DFT results

[r²SCAN] Ta4Ti3VFe4 [P2/m, monoclinic] (remark: doubtful): bulk modulus B_0 = 168 GPa